Calculated properties

| compound | symmetry | system | functional | remark | donor energy level below the bottom of the conduction band [eV] | ionization energy of the deepest defect level, measured from the nearer band edge [eV] |
|---|---|---|---|---|---|---|
| HgGa4Sb4Te | R3m | Mg in an interstitial position (Mg_i) | a hydrogen-like model (on r2SCAN's band mass) | a hydrogen-like estimate | 0.00 | 0.01 |